Calculated properties

We ran rVV10 on the neutral bromine vacancy (VBr) (site 1 of 2) in SbBrCl3 (P1, no. 1) (30-atom cell) and found that its net spin magnetic moment per cell is 1 μB and its maximum atom-resolved spin moment is 0.145 μB.
We ran DFT-r2SCAN on YMn2PN (100) (Cmcm, no. 63) (5.4 Å film) and found that its work function Φ is 3.6 eV.